Computed values

(101)-oriented alpha-cristobalite SiO<sub>2</sub> with 4.9 Q3 Si-OH surface sites per nm², band of the bend of OH bonded to Si (mixed with the Si-O stretch of OH bonded to Si; the higher in wavenumber of 2 such; one mode per cell) at the reacting site before the step O-SiH2I* + H2O → O-SiH2(OH)* + HI (earlier: SiH2I2 binds at O-H and loses I as HI), in-plane cell area of 1.6 nm² / r²SCAN+rVV10 (remark: such values missed their lab check in r2SCAN+rVV10) / harmonic frequency: 908 cm^-1